DFT results

crystal & space group & theory & result \\
\hline
tetragonal Cu2HgSiS4 & I-42m, No. 121 & r2SCAN & compliances at 0 K (S11 + S12) 11.1 1/TPa; compliances at 0 K (S13) -7.35 1/TPa; compliances at 0 K (S33) 19.9 1/TPa \\
trigonal Ca3Al3SbSi2O14 & P321, No. 150 & r2SCAN & compliances at 0 K (S11 + S12) 5.23 1/TPa; compliances at 0 K (S13) -1.77 1/TPa; compliances at 0 K (S33) 5.42 1/TPa \\
molybdenite (molybdenum disulphide) & P6_3/mmc, No. 194 & r2SCAN+rVV10 & compliances at 0 K (S11 + S12) 3.58 1/TPa; compliances at 0 K (S13) -1.32 1/TPa; compliances at 0 K (S33) 27.9 1/TPa \\
chalcopyrite magnesium silicon phosphide & - & r2SCAN & compliances at 0 K (S11 + S12) 11.9 1/TPa; compliances at 0 K (S13) -8.83 1/TPa; compliances at 0 K (S33) 24.6 1/TPa \\
orthorhombic Sc2SeS2 & Immm, No. 71 & r2SCAN & compliances at 0 K (S11) 8.32 1/TPa; compliances at 0 K (S22) 6.79 1/TPa; compliances at 0 K (S33) 14.3 1/TPa; compliances at 0 K (S12) -1.07 1/TPa; compliances at 0 K (S13) -2.58 1/TPa; compliances at 0 K (S23) -2.34 1/TPa \\
orthorhombic NiCu3 & Cmmm, No. 65 & r2SCAN & compliances at 0 K (S11) 6.27 1/TPa; compliances at 0 K (S22) 12.8 1/TPa; compliances at 0 K (S33) 6.56 1/TPa; compliances at 0 K (S12) -5.33 1/TPa; compliances at 0 K (S13) 1.00 1/TPa; compliances at 0 K (S23) -5.63 1/TPa \\
hexagonal IrAl3 & P6_3/mmc, No. 194 & r2SCAN & compliances at 0 K (S11 + S12) 2.26 1/TPa; compliances at 0 K (S13) -0.30 1/TPa; compliances at 0 K (S33) 2.86 1/TPa \\
tetragonal Hf3Te2 & I4/mmm, No. 139 & r2SCAN+rVV10 & compliances at 0 K (S11 + S12) 4.42 1/TPa; compliances at 0 K (S13) -1.36 1/TPa; compliances at 0 K (S33) 20.1 1/TPa \\
tetragonal Zn2SeS & P-4m2, No. 115 & r2SCAN & compliances at 0 K (S11 + S12) 11.5 1/TPa; compliances at 0 K (S13) -6.73 1/TPa; compliances at 0 K (S33) 18.2 1/TPa \\
trirutile magnesium bismuthate & - & r2SCAN & compliances at 0 K (S11 + S12) 4.64 1/TPa; compliances at 0 K (S13) -1.60 1/TPa; compliances at 0 K (S33) 4.57 1/TPa \\
orthorhombic Sn7GeO16 & Immm, No. 71 & r2SCAN & compliances at 0 K (S11) 2.87 1/TPa; compliances at 0 K (S22) 2.74 1/TPa; compliances at 0 K (S33) 2.98 1/TPa; compliances at 0 K (S12) 0.34 1/TPa; compliances at 0 K (S13) -1.14 1/TPa; compliances at 0 K (S23) -0.98 1/TPa \\
orthorhombic TiRu3O8 & Immm, No. 71 & r2SCAN & compliances at 0 K (S11) 4.32 1/TPa; compliances at 0 K (S22) 2.73 1/TPa; compliances at 0 K (S33) 2.42 1/TPa; compliances at 0 K (S12) -1.65 1/TPa; compliances at 0 K (S13) -1.49 1/TPa; compliances at 0 K (S23) 0.44 1/TPa \\